Crystal, Space group, Theory, Elastic constant C44 [GPa], Poisson's ratio (Hill average), Longitudinal speed of sound in a polycrystal [km/s], Transverse speed of sound in a polycrystal [km/s], Elastic Debye temperature [K]
MgHg5S2Te4, "P3m1, No. 156", PBEsol, 10.89, 0.364, 2.943, 1.359, 144.8
Fe3MnSi4, R3, PET-OMat-S (machine-learned potential), 129.8, 0.232, 7.967, 4.706, 696.2